Computed values

Within r2SCAN meta-GGA, cristobalite-type BAsO$_4$ is found to have a formation energy per atom of -1.82 eV per atom.
NbNi4 (Imma) was studied in r2SCAN meta-GGA, where its formation energy per atom equals -0.17 eV per atom.